First-principles data

- interstitial H near the a-Al2O3/a-InGaZnO4 interface, 0.8 Å into the amorphous InGaZnO4 from interface 1, bonded to 1 O at charge +1, bonded to 1 Ga + 1 Zn at charge -1: HSE06 (remark: one site in one model; one charge is only metastable; this method missed its lab check) Fermi level above the amorphous InGaZnO4 VBM at which charge states +1 and -1 have equal formation energy 4.02 eV, energy from the +1/-1 transition level up to the amorphous InGaZnO4 CBM -1.40 eV, Fermi level above the amorphous Al2O3 VBM at which charge states +1 and -1 have equal formation energy 3.63 eV, energy from the +1/-1 transition level up to the amorphous Al2O3 CBM 1.81 eV
- O vacancy near the amorphous SiO2/amorphous InGaZnO4 interface, 5.6 Å into the amorphous SiO2 from interface 1: TASK (remark: one site in one model; one charge is only metastable; the same calculation in HSE06 missed its lab check) Fermi level above the amorphous InGaZnO4 VBM at which charge states +1 and 0 have equal formation energy 2.52 eV